- orthorhombic Sr-Hg-Ga compound Sr4Hg3Ga (Pmm2, No. 25): DFT (PBEsol) volume 31.5 Å³ per atom
- cubic Mg-V-Ir-Zn compound MgVIrZn (F-43m, No. 216): SG4 volume 14.1 Å³ per atom